{"formula": "Cs8AgAuBr6", "sg": "Immm", "xc": "r2SCAN", "energy of mixing from Cs4AuBr3 and Cs4AgBr3 in the Cmmm structure [meV/atom]": 0.323}